Calculated properties

crystal  symmetry  system  functional  remark  atomic p spin population ρ_p (PAW sphere) [electrons]
beta-Ga2O3  C2/m, No. 12  strontium dopant on a gallium site, charge 0, spin 1/2, on the Ga site with 6 O at a mean 2.00 Å, about C1 symmetry, nucleus: O with 2 Ga at 1.90 to 2.09 Å and 1 Sr at 2.39 Å, with the most spin  HSE  a lower, rearranged state exists  0.542
monoclinic HfO2  P21/c  Pd on Hf's site, charge -1, spin 1/2, about C1 symmetry, nucleus: O with 3 Hf at 2.07 to 2.18 Å and 1 Pd at 2.24 Å, 2.24 Å from the atom with the most spin  HSE  -  0.081
corundum (Al2O3)  -  calcium dopant on an aluminum site paired with a germanium dopant on an aluminum site, charge +1, spin 1/2, about C1 symmetry, nucleus: O with 4 Al at 1.87 to 2.18 Å and 1 O at 2.12 Å, with the most spin  HSE  -  0.420
wurtzite AlN  P63mc  Ge on Al's site next to Zn on Al's site, charge +1, spin 1/2, about C1 symmetry, nucleus: N with 3 Al at 1.90 Å and 1 Zn at 2.22 Å, with the most spin  HSE  -  0.405
monoclinic ZrO2  P2_1/c, No. 14  osmium dopant on a zirconium site, charge +1, spin 3/2, about C1 symmetry, nucleus: O with 1 Os at 1.90 Å and 2 Zr at 2.12 to 2.23 Å, 1.9 Å from the atom with the most spin  HSE  -  0.127
ordered Hf0.5Zr0.5O2  Pc, No. 7  lanthanum dopant on a zirconium site paired with a lanthanum dopant on a zirconium site, polar orthorhombic phase, Hf and Zr in alternate (001) planes, charge -1, spin 1/2, about C1 symmetry, nucleus: O with 2 Hf at 2.08 to 2.13 Å and 2 La at 2.30 to 2.39 Å, 4.59 Å from the atom with the most spin  HSE  this charge is never the stable one  0.016